Within r²SCAN, monoclinic (P21/c) ZrO2 with Ca on 9.38% of the cation sites and compensating vacancies on 4.69% of the O sites (stress-free, one quasi-random Zr29Ca3O61 cell) (remark: not checked against measurements) is found to have a pseudocubic short-axis length of 5.192 Å, an intermediate pseudocubic lattice parameter of 5.212 Å and a largest of the three pseudocubic cell lengths of 5.349 Å. an isolated neutral Be–Lu atom pair (lab energies for Lu on stationary Be, classical scattering off the repulsive wall of the lowest electronic state found) was studied in scalar-relativistic r2SCAN (remark: not checked against measurements), where its nuclear contribution to the stopping cross section at 2041 eV equals 452 eV Å², its nuclear contribution to the stopping cross section at 6124 eV equals 744 eV Å², its nuclear contribution to the stopping cross section at 20414 eV equals 1150 eV Å² and its nuclear contribution to the stopping cross section at 61243 eV equals 1520 eV Å². Within RPBE//r2SCAN+rVV10, the reaction GeH4(g) → GeH3* + H* (dissociative adsorption) at two top atoms that surface each other across a trough (bare Si and bare Si) on otherwise H-covered Si(110) (1.25 nm² cell) (remark: not checked against measurements) is found to have a ΔE_ads before reaction (negative if bound) of 0.25 eV and an energy change on going from the separated reactants to the product of -1.97 eV. Within rev-vdW-DF2//r2SCAN+rVV10, Mo(C6H6)2 adsorbed on a full inhibitor layer of acetic acid (bound by AcOH → C2H3O* + O* + ½ H2; 3.9 per nm²) on bare (110) face of molybdenum (cell footprint 1.54 nm²) (remark: not checked against measurements; a structure isn't fully relaxed) is found to have an energy of molecular adsorption, with negative values meaning bound of -1.06 eV. The band of the Si-O stretch of OH bonded to Si (mixed with the motion of the slab's own bonds; the higher in wavenumber of 2 such; one mode per cell) at the reacting site before the step O-H* + SiHCl3 → O-SiHCl2* + HCl on amorphous SiO2 with 4.1 OH per nm² (1.5 nm² cell) was studied in GGA-PBEsol (remark: one small patch, and a learned potential made the glass), where its avg. bond length (stretching bonds) equals 1.629 Å. The band of the antisymmetric deformation of CH3 bonded to N (mixed with the antisymmetric deformation of CH3 bonded to C; scissor of CH2 bonded to C and N; 6 modes per cell) at the reacting site after the step N-H* + Hf(NEtMe)4 → N-Hf(NEtMe)3* + HNEtMe on β-Si3N4(0001) with NH2 and NH coverages of 6.0 and 6.0 nm⁻² (cell covering 1.5 square nanometres) was studied in GGA-PBEsol (remark: such values missed their lab check in r2SCAN+rVV10; the product may have lower forms), where its intensity-weighted band center in the harmonic approximation equals 1407 cm^-1. CH3OH adsorbed on Ir(211) precovered with 1.6 hfac per nm² (1.82 nm² cell, hfac: hexafluoroacetylacetonate) was studied in r2SCAN+rVV10//rev-vdW-DF2 (remark: the same calculation in rev-vdW-DF2 missed its lab check on clean surfaces), where its adsorption energy, with more negative values meaning stronger binding equals -1.56 eV. H⁻ formation from gas-phase SnH2F⁻ by neutral loss of SnHF was studied in ωB97M-V//ωB97X-D3(BJ) (remark: not checked against measurements), where its reaction energy for dissociation at 0 K equals 3.12 eV. Within one-shot HSE06 on r2SCAN+rVV10 orbitals and geometries, a free-standing (11-20) film of 6 cation layers cut from α (corundum, R-3c) Al2O3 (indexed on a 4.8 × 4.8 × 13.0 Å cell, with 4 H2O taken up on each face per 36 Å² cell) (remark: not checked against measurements; some molecules are loosely bound and turn easily; sensitive to the arrangement of H; the k-mesh can miss a band edge) is found to have a higher of the two faces' vacuum levels minus the valence band edge energy of 7.40 eV, an IP (surface with the lower vacuum level) of 6.87 eV, a depth of the conduction band minimum below the higher of the two surface vacuum levels of 1.32 eV, an EA (lower-vacuum-level face) of 0.80 eV and a calculated E_gap (counting any surface states) of 6.07 eV. Within HSE06 on r2SCAN+rVV10 geometries, sphalerite-type AlN with 2.08% Mg occupancy of the cation sites and 2.08% O occupancy of the anion sites (relaxed lattice parameters and positions (zero stress), one Al47MgN47O SQS, no configurational averaging) (remark: not checked against measurements) is found to have a relative energy with respect to the wurtzite phase of 54.1 meV per formula unit. Within HSE, diffusion of interstitial As in rutile germanium dioxide (path: the lowest for long-range travel along one line, charge +3) (remark: a rival form or path lies close; not checked against measurements) is found to have a migration volume ΔV_m = ∂E_m/∂P of 3.1 Å³, a rate of change of the diffusion barrier with equibiaxial tensile strain in the (001) plane of -296 meV/%, a lower limit over orientations of the slope of hopping barrier versus tensile strain, uniaxial loading along [100] of -155 meV/% and a (∂E_m/∂ε)_max over orientations, uniaxial stress along [100], tension positive of -7 meV/%. gaseous InCl(NMe2) (name: chloro(dimethylamido)indium) was studied in ωB97M-V//ωB97X-D3(BJ) (remark: not checked against measurements), where its vertical ionization potential equals 8.38 eV, its adiabatic IE to a weakly bound cationic complex of fragments equals 5.32 eV, its vertical electron affinity equals 1.69 eV, its adiabatic electron affinity equals 2.53 eV and its first VDE of the corresponding monoanion equals 3.11 eV. Within GGA-PBEsol, antipolar orthorhombic (Pbca) Hf0.5Zr0.5O2 doped with 6.25 cat.% Al, charge-compensated by oxygen vacancies on 1.56% of the O sites (epitaxially strained to the (001) plane of the polar phase at -3% biaxial strain, in its own lowest-energy orientation, single Hf15Zr15Al2O63 SQS) (remark: not checked against measurements) is found to have a pseudocubic short-axis length of 4.864 Å, an intermediate pseudocubic lattice parameter of 5.073 Å and a largest of the three pseudocubic cell lengths of 5.253 Å. Within HSE, near-interface V_O, SiO2 on Si-strained Si0.75Ge0.25(001) (a-SiO2, distance to interface 1: 2.7 Å, site coordination: 2 Si, E_F = E_VBM(Si0.75Ge0.25), reference: O2 molecule) (remark: one site in one model; not converged with the cell's size; not checked against measurements) is found to have a defect formation energy E_f for q = +2 of 9.01 eV. Within RPBE, C in Fd-3m (in uniaxial strain normal to (110), lateral lattice held) is found to have a true tensile stress at 18% strain of 104.5 GPa. Within r2SCAN + harmonic transition-state theory, a near-interface N dangling bond with three Ga back bonds for SiO2 on polar-oriented GaN (0.8 Å into the GaN from interface 2, the N face, (000-1), of GaN against SiO2, total charge 0, reaction: N• + H2 → N-H + H) (remark: one path at one site in one model; only H's modes are counted; no tunnelling; not checked against measurements) is found to have a reverse H/D kinetic isotope effect at 125 °C of 1.6 and a reverse H/D kinetic isotope effect at 400 °C of 1.5.